Task: estimate the DFT-r2SCAN result for Nd<sub>2</sub>CoCrO<sub>6</sub> (space group P2<sub>1</sub>/c).
Answer: D<sub>calc</sub> 7.37 g/cm3 and formation energy with respect to competing phases -6 meV atom⁻¹